1. ordered AlSb0.5P0.1As0.4 [P1], neutral Al self-interstitial (Al_i), 40-atom host supercell: PBEsol maximum atomic displacement in the host lattice 0.189 Å
2. MoN [P63/mmc], neutral C interstitial, under -1% of biaxial strain in the (0001) plane, 32-atom cell: PBE maximum atomic displacement in the host lattice 0.825 Å
3. wurtzite aluminium arsenide [P63mc], neutral As self-interstitial (As_i), 36-atom host supercell: PBE maximum atomic displacement in the host lattice 1.392 Å
4. LaYNb2O8 [C2], neutral Y self-interstitial (Y_i), 24-atom host supercell: PBEsol maximum atomic displacement in the host lattice 0.383 Å
5. Mg6S5Se [P3m1], neutral S self-interstitial (S_i), 36-atom host supercell: PBEsol maximum atomic displacement in the host lattice 1.473 Å
6. GeO2 [Pa-3], neutral O interstitial, 24-atom cell: PBE maximum atomic displacement in the host lattice 0.566 Å
7. carborundum [P3m1], neutral Si self-interstitial (Si_i), 40-atom host supercell: PBEsol maximum atomic displacement in the host lattice 0.190 Å
8. zinc-blende indium(III) antimonide, neutral H at an interstitial site (H_i), 32-atom host supercell: PBEsol maximum atomic displacement in the host lattice 0.511 Å
9. tetragonal PbTiO3 [P4mm], neutral Li interstitial, 30-atom cell: PBEsol maximum atomic displacement in the host lattice 0.778 Å
10. 2H-GaCuO2, neutral H at an interstitial site (H_i), 32-atom host supercell: PBE maximum atomic displacement in the host lattice 0.029 Å
11. Ta3B2 [P4/mbm], neutral C at an interstitial site (C_i), 30-atom host supercell: PBE maximum atomic displacement in the host lattice 0.291 Å
12. ZnSiO3 [P-1], neutral Cu interstitial, 30-atom cell: PBEsol maximum atomic displacement in the host lattice 0.374 Å
13. LiSb [P4/mmm], neutral H at an interstitial site (H_i), 32-atom host supercell: r2SCAN maximum atomic displacement in the host lattice 0.100 Å
14. ordered In0.25Ga0.75S [P3m1], neutral O at an interstitial site (O_i), 32-atom host supercell: PBE+D3(BJ) maximum atomic displacement in the host lattice 0.473 Å
15. Sr3Ir2O7 [Ccce], neutral O vacancy (site 1 of 3), 48-atom cell: r2SCAN maximum atomic displacement in the host lattice 0.317 Å
16. ordered Mg0.125Cd0.375Zn0.5O [Cm], neutral Cd self-interstitial (Cd_i), 32-atom host supercell: PBEsol maximum atomic displacement in the host lattice 2.181 Å
17. Ta2Se [P4/nmm], neutral B at an interstitial site (B_i), 24-atom host supercell: r²SCAN+D3(BJ) maximum atomic displacement in the host lattice 0.358 Å
18. fcc copper, neutral Cu self-interstitial (Cu_i), 27-atom host supercell: PBEsol maximum atomic displacement in the host lattice 0.334 Å
19. HfZn2Ge [P4/mmm], neutral C at an interstitial site (C_i), 32-atom host supercell: PBEsol maximum atomic displacement in the host lattice 0.095 Å
20. perovskite rubidium manganese trifluoride [Pm-3m], neutral H at an interstitial site (H_i), 30-atom host supercell: PBE maximum atomic displacement in the host lattice 0.666 Å
21. WMoCSi [P3m1], neutral C self-interstitial (C_i), 36-atom host supercell: PBEsol maximum atomic displacement in the host lattice 0.142 Å
22. beta-germanium(IV) nitride [P63/m], neutral F at an interstitial site (F_i), 28-atom host supercell: PBEsol maximum atomic displacement in the host lattice 0.348 Å
23. BaSi6N8O [Imm2], neutral Si interstitial, 32-atom cell: r2SCAN maximum atomic displacement in the host lattice 0.679 Å
24. wurtzite cuprous iodide, neutral H at an interstitial site (H_i), 36-atom host supercell: PBEsol maximum atomic displacement in the host lattice 0.906 Å